DFT results

## In₆GaAs₇ in No. 160, +1% biaxial strain in the (0001) plane
DFT-LDA results
cell volume per atom: 27.3 Å³/atom

## Na₄NBr in No. 187, on the lattice of Na4NCl
DFT (PBE) results
lowest q = 0 optical phonon frequency ν_opt (minus sign if imaginary): -156.4 cm⁻¹

## MgScGaO4 in R3m
DFT-LDA results
electron effective mass: 0.41 m_0

## Ta4WN5 in P-6m2
PET-OMat-S (machine-learned potential) results
C44: 169.7 GPa
νH: 0.252
longitudinal sound velocity vl (polycrystalline): 6.408 km/s
transverse sound velocity vt of the polycrystalline aggregate: 3.690 km/s
Debye temperature from elastic constants: 551.0 K

## Co₄FePt₃ in No. 139, +3% biaxial strain in the (001) plane, other dimensions held
DFT (PBEsol) results
DOS at EF: 1.207 states/eV per atom
highest spin moment of any atom: 2.956 μ_B
avg. in-plane stress (+ = tension): 13.86 GPa

## LaLuAl₂O₆ in No. 121
DFT (PBEsol) results
remark: doubtful
mean Lu-site bond distance (CN = 4): 2.277 Å

## Ti₂PdAg in No. 25
DFT-LDA results
remark: doubtful
total magnetic moment per atom: 0.00 Bohr magnetons per atom

## Hg₃Cd₃Sb₄ in No. 111, at 6 GPa
SCAN results
remark: doubtful
D(E) averaged from about 0.2 eV below to about 0.2 eV above EF: 0.273 states/eV per atom

## GaAlSb2 in R3m
r2SCAN+rVV10 results
remark: doubtful: it includes the strain energy of another functional's geometry
E_form: -0.21 eV atom⁻¹

## Ti3Se4 in C2/m, +3% shear strain between [001] and [010]
PET-OMat-S (machine-learned potential) results
energy difference ΔE with respect to the unstrained lattice: 2.144 meV/atom
shear stress: 1.160 GPa

## Hg₄Zn₄S₇Se in No. 156, -3% uniaxial strain along [0001]
HSE06 hybrid DFT results
remark: doubtful: it includes the strain energy of another functional's geometry
energy difference ΔE with respect to the unstrained lattice: 1.798 meV/atom

## InAlSb₂ in No. 115, +0.8% uniaxial strain along [001]
PBE+D4 results
electron effective mass: 0.04 m_0

## In₃GaN₄ in No. 156, +1% biaxial strain in the (0001) plane
DFT (PBEsol) results
lattice parameter along the a axis: 3.482 Å
lattice constant c: 22.32 Å
D_calc: 6.661 g/cm3
average nearest-neighbor distance: 2.081 Å
minimum first-shell distance around Ga: 1.931 Å
maximum distance from Ga to its first-shell neighbors: 2.082 Å

## HgZn7SeTe7 in Pm, +1% uniaxial strain along [001]
PET-OMat-S (machine-learned potential) results
cell volume per atom: 29.8 Å³/atom

## HfNbVSi₆ in No. 3
rev-vdW-DF2 results
D(E) averaged from about 0.2 eV below to about 0.2 eV above EF: 0.275 states/eV per atom

## Ge₁₁Si in No. 8
DFT (PBE) results
calculated bandgap: 0.24 eV